Simulation summary

DFT-HSE06 gives interstitial Cu in ZnTe (F-43m) (remark: the guest may have taken a host atom's site) a d_min(Cu–Zn), q = -1 of 2.54 Å.